Within rev-vdW-DF2, the band of the Si-O stretch of O bonded to Ru and Si (one mode per cell) at the reacting site after the step O-Ru(C5H5)* + H2O → O-Ru(OH)* + CpH (earlier: RuCp2 binds at O-H and loses Cp as CpH) on OH-terminated α-cristobalite SiO2(101) with 4.9 single Si-OH groups per nm² (1.6 nm² cell) (remark: the product may have lower forms) is found to have an average length of the stretching bonds of 1.620 Å.

Within r2SCAN meta-GGA, an In atom (bonded to 6 O; 3.50 Å from the defect) at an O vacancy (charge 0; the missing O was bonded to 1 In and 2 Ga; nearest metals In at 1.4 Å, Ga at 1.8 Å, Ga at 2.3 Å, In at 3.5 Å and In at 3.5 Å) in a-InGaZnO (In:Ga:Zn = 3:1:1) (remark: not checked against measurements; a learned potential made the glass; it may ionize in a larger cell; with the core hole its sign may differ) is found to have an initial-state In 1s core-level binding energy shift relative to the In average in the defect-free film of -0.15 eV and a change in the atom's initial-state In 1s binding energy on introducing the defect of -0.11 eV.

Within HSE06 ΔSCF on r²SCAN geometries, the Ga–P complex (Ga_Ge–P_Ge) in diamond-cubic germanium (at the measured lattice, charge 0, atom: Ge with 1 P at 2.40 Å and 3 Ge at 2.46 to 2.47 Å, 2.4 Å from the defect) (remark: such values missed their lab check; one k-point can split like atoms by about 0.3 eV) is found to have a change in germanium 2p binding energy from its perfect-crystal value of 0.39 eV.

Within r²SCAN+rVV10 with PBEsol's Born charges and ε∞, TiO2 (anatase, 16 f.u.) with Pb on 1 of the Ti sites and 2 H in interstitial positions (lowest arrangement found, stress-free, space group C2, the ideal anatase cell's axes a ≤ b, single domain at 0 K and fixed strain) (remark: this method missed its lab check) is found to have a dielectric constant along b between fields of ±1 MV/cm of 43.5, a polarization change ΔP along b under a field of 1 MV/cm applied in the stiffer sense of 3.75 μC cm⁻², an energy stored per unit volume in a 1 MV/cm field along the stiffer of the ±b directions of 1.88 J/cm³, a b-axis polarisation at 1 MV/cm relative to zero field (softer sense) of 3.78 μC cm⁻² and a b-axis energy storage density (ESD) at 1 MV/cm in the softer sense of 1.89 J/cm³.

Within HISS, Cu on B's site in BN in F-43m (net spin 3 μB at charge +1 and 2 μB at charge 0) (remark: such values missed their lab check) is found to have a reorganisation energy λ for q = +1, starting at the q = 0 equilibrium geometry of 0.40 eV, an electron–phonon coupling strength (Huang–Rhys factor) in charge state +1, from the geometry of charge state 0 of 4.5, an effective vibrational quantum ħΩ at charge +1 along the generalized coordinate Q between charge states +1 and 0 of 69 meV, a reorganisation energy λ for q = 0, starting at the q = +1 equilibrium geometry of 0.42 eV, an electron–phonon coupling strength (Huang–Rhys factor) in charge state 0, from the geometry of charge state +1 of 4.6 and an effective vibrational quantum ħΩ at charge 0 along the generalized coordinate Q between charge states +1 and 0 of 72 meV.

Within rev-vdW-DF2, the reaction SiCl4* → SiCl3* + Cl* on Co/Si-terminated CoSi(100) precovered with 13.7 Si per nm² (1.17 nm² cell) (remark: the saddle is mainly another motion than the bond's breaking) is found to have a d(Si–Cl) at the transition state for the bond being cleaved of 2.18 Å, an absolute value of the transition-state imaginary frequency, frozen slab of 28 cm⁻¹, a q_Bader(ads) at the TS of -0.47 e and a ZPE correction to the forward barrier of -0.03 eV.

CH3CH2I* dissociation to CH2CH2I* and H* on Ru(0001) with 1.9 preadsorbed methylcyclopentadienyl groups per nm² (1.59 nm² cell) was studied in harmonic transition-state theory on r²SCAN+rVV10//rev-vdW-DF2 (remark: the same calculation in rev-vdW-DF2 missed its lab check on clean surfaces' barriers; the saddle is mainly another motion than the bond's breaking; further bonds break past the saddle), where its base-10 logarithm of the forward reaction rate constant in s⁻¹ at 200 °C equals 12.8, its base-10 logarithm of the forward reaction rate constant in s⁻¹ at 300 °C equals 12.8 and its base-10 logarithm of the forward reaction rate constant in s⁻¹ at 400 °C equals 12.8.

Within HSE06 on r²SCAN geometries, an In atom (bonded to 4 O; 3.63 Å from the defect) at an O vacancy (charge 0; the missing O was bonded to 3 In; nearest metals In at 1.8 Å, In at 1.9 Å, In at 2.2 Å, Zn at 3.4 Å and Zn at 3.5 Å) in amorphous indium zinc oxide with an atomic In:Zn ratio of 5:1 (remark: such values missed their lab check, which had only other elements; a learned potential made the glass; it may ionize in a larger cell; includes a lasting rearrangement of the glass) is found to have a quadrupole coupling constant C_Q of ¹¹⁵In of 284 MHz.

Within RPBE on rescaled r²SCAN geometries, a freestanding 1.14 nm thick membrane with (110) surface orientation, made of tungsten silicide in I4/mmm (5 atomic layers, with 5.6 O atoms/nm² adsorbed in an ordered layer on the top face, 300 K, current along [1-10]) (remark: not checked against measurements) is found to have a ballistic conductance divided by width (G_b/W) of 5.49 G₀/nm, a ballistic conductance normalised to cross-sectional area of 0.371 ×10¹⁵ S/m², a conductance per unit cross section relative to bulk in the ballistic limit of 2.79, a ratio of electrical conductivity to that of the bulk for a common constant relaxation time of 1.10 and a ballistic conductance ratio G/G_clean (same crystallographic direction) of 0.849.

One impact of a neutral 50 eV Ar atom on β-Si3N4 (0001) face with 6.0 NH2/nm² plus 6.0 NH/nm², after 4.0/nm² of the NH2 were swapped for F (incident along the normal, on a line that passes 1.43 Å from F 0.2 Å below the top and 1.64 Å from H 0.8 Å below the top, slab at 0 K, depths below the host's highest atom, negative above it) was studied in r²SCAN molecular dynamics (remark: one trajectory, not a mean), where its instantaneous separation r between the projectile and its nearest neighbour at 33.7 fs equals 2.01 Å, its instantaneous separation r between the projectile and its nearest neighbour at 74.9 fs equals 2.24 Å, its instantaneous separation r between the projectile and its nearest neighbour at 164.5 fs equals 2.55 Å, its instantaneous separation r between the projectile and its nearest neighbour at 238.1 fs equals 2.56 Å and its instantaneous separation r between the projectile and its nearest neighbour at 312.4 fs equals 2.28 Å.

the gas-phase ligand exchange Ir(EtCp)(CO)2 + Al(CH3)3 → Ir(CH3)(CO)2 + Al(EtCp)(CH3)2 was studied in ωB97M-V//ωB97X-D3(BJ) (remark: not checked against measurements), where its ΔH of reaction at 298 K equals 171.7 kJ mol⁻¹, its reaction Gibbs energy Δ_rG at 100 °C and 1 bar equals 165.2 kJ mol⁻¹, its reaction Gibbs energy Δ_rG at 200 °C and 1 bar equals 162.9 kJ mol⁻¹, its reaction Gibbs energy Δ_rG at 300 °C and 1 bar equals 160.5 kJ mol⁻¹ and its reaction Gibbs energy Δ_rG at 400 °C and 1 bar equals 158.0 kJ mol⁻¹.

The B–C complex (B_Si–C_Si) in beta-carborundum (3C polytype, charge 0, spin 1/2, about Cs symmetry, nucleus: Si with 4 C at 1.88 to 1.92 Å, 4.32 Å from the atom with the most spin) was studied in HSE06 hybrid DFT (remark: the isotropic part lacks core polarization), where its A_iso(²⁹Si) equals -11.4 MHz and its anisotropic part b of the silicon-29 hyperfine interaction (where A∥ = a + 2b) equals -1.90 MHz.